Q: What does r2SCAN+SOC give for SrZn2In(11-20) (R3m, rhombohedral) (6.6 Å slab)?
A: The workfunction is 3.4 eV.